Calculated properties

Sc6N5 in C2/m was studied in r2SCAN, where its bulk modulus equals 175 GPa.

WZnSrBaO6 in F-43m, cubic was studied in r²SCAN+rVV10, where its bulk modulus equals 153 GPa.

VNi7Mg24O32 in Pm-3m, cubic was studied in r²SCAN+U, where its bulk modulus equals 177 GPa.

cubic antiperovskite SnBa3O was studied in r²SCAN+rVV10, where its bulk modulus equals 43 GPa.

TaAlCaO5 in C2/c, monoclinic was studied in r2SCAN, where its bulk modulus equals 121 GPa.

ZrMg6Y in P4/mmm, tetragonal was studied in r²SCAN+rVV10, where its bulk modulus equals 49 GPa.

MgGa2SnN4 in Pmn21 was studied in r2SCAN, where its bulk modulus equals 162 GPa.

Nb4Bi5AgO18 in Cm, monoclinic was studied in r²SCAN+rVV10, where its bulk modulus equals 78 GPa.